Simulation summary

Compound	Space group	System	Theory	Remark	Vacuum work function [eV]
Ni₄CoSc₅	P4/mmm, #123	(110) surface plane, 8.8 Å thick	r²SCAN	doubtful	3.60
ZrTiPd2	P4/mmm	(110) surface, 8.7 Å film	PBEsol	-	3.96
Au₃YCa₂	Cmmm, #65	(010) surface plane, 22.8 Å thick	PBEsol	-	3.01
Al₃AgNi₂	P3m1, #156	(11-20) surface plane, 4.2 Å thick	LDA	-	4.55
Sc₃SiN	P4/mbm, #127	(100) surface plane, 6.0 Å thick	r²SCAN	-	2.68
In₃Ru	P4₂/mnm, #136	(100) surface plane, 14.0 Å thick	HSE06	doubtful	3.87
Al₅W₂	P4/mbm, #127	(100) surface plane, 18.2 Å thick	r2SCAN+D3(BJ)-ATM	-	4.59
TiZr₂N	P6₃/mmc, #194	(10-10) surface plane, 11.0 Å thick	PBEsol	-	3.54